1. Ba2CaWO6 in C2/m, (010) surface, 5.9 Å film: SG4 VBM depth below vacuum 4.75 eV
2. orthorhombic Cr3C2 in Cmcm, orthorhombic: DFT-LDA electronic DOS in a window of about ±0.4 eV centered on the Fermi energy 0.785 states/eV per atom
3. B19 WIr in Pmma, (110) surface, 5.9 Å film: vdW-DF-C09 electronic DOS in a window of about ±0.2 eV centered on the Fermi energy 0.928 states/eV per atom
4. tetragonal Zn4HgTe5 in I-4m2, tetragonal: Stillinger-Weber (force field) G_Hill 18.44 GPa, isotropic Young's modulus in the Voigt–Reuss–Hill (VRH) scheme 49.19 GPa, stiffness matrix element C11 77.34 GPa, stiffness matrix element C12 32.17 GPa, stiffness matrix element C13 38.78 GPa, stiffness matrix element C33 68.76 GPa
5. RhNb, (001)-oriented film, around 11 angstroms thick, outermost niobium swapped out for vanadium: BLYP electronic DOS in a window of about ±0.2 eV centered on the Fermi energy 1.032 states/eV per atom, DOS spin polarization near EF -1.29 %, max. atomic spin moment ms 1.245 μ_B
6. tetragonal ZnIr3V2 (101) in P4/mmm, tetragonal, 10.7 Å slab: r2SCAN+SOC surface energy σ 2.62 J m-2
7. rhombohedral CuRh2Sr3 in R-3c, rhombohedral, neutral rhodium-site vacancy, supercell of 24 atoms: r2SCAN meta-GGA electronic DOS in a window of about ±0.4 eV centered on the Fermi energy 0.529 states/eV per atom
8. ReMoB4 in Cm: r2SCAN meta-GGA volume per atom 9.0 Å³ per atom
9. monoclinic AuSrBa4 (110) in P2_1/m, monoclinic, 10.6 Å slab: HISS (remark: doubtful: it includes the strain energy of another functional's geometry) surface energy σ 0.27 J m-2
10. Y8Cu3Au3Zn2 in I4/mmm: DFT (PBEsol) aggregate compressional wave velocity VP 4.105 km s⁻¹, S-wave velocity of the polycrystalline material 2.188 km s⁻¹, ΘD (elastic) 261.9 K
11. trigonal ZnPd6La2 (0001) in P-3m1, trigonal, 11.7 Å slab: r2SCAN meta-GGA (remark: doubtful) workfunction 4.43 eV
12. monoclinic Al8P3As4Sb in Pm, monoclinic, neutral aluminum on the antimony site, 64-atom supercell, elemental reference states: r2SCAN meta-GGA formation energy E_f 2.28 eV
13. tetragonal Ni5Fe4 (100) in I4/mmm, tetragonal, 3.8 Å slab: DFT (PBEsol) workfunction 4.49 eV
14. Na3Ba2SrAsSb2 in Amm2: DFT (PBEsol) volume per atom 31.8 Å³ per atom
15. Zn6AgAu8, (0001)-oriented film, ~11 Å thick, indexed on the ordered crystal's axes, outermost Au replaced by Ni: HSE06 hybrid DFT calculated band gap 0.00 eV
16. triclinic HgZnCd4Te6 in P1, triclinic: HSE06 hybrid DFT formation energy -0.53 eV per atom